DFT results

the product complex of the gas-phase ligand exchange MoO2(acac)2 + Al(CH3)3 → MoO2(acac)(CH3) + Al(acac)(CH3)2, singlet; acac: acetylacetonate; ωB97X-D3(BJ); d(Mo–O) for the bond broken by the reaction: 4.00 Å; bond order (Mayer) of the Mo–O bond broken on going from reactants to products: 0.00; d(Al–C) for the bond broken by the reaction: 5.41 Å; bond order (Mayer) of the Al–C bond broken on going from reactants to products: 0.00; Mo–C distance (bond formed in the reaction): 2.13 Å; MBO of the Mo–C bond that forms in the reaction: 1.09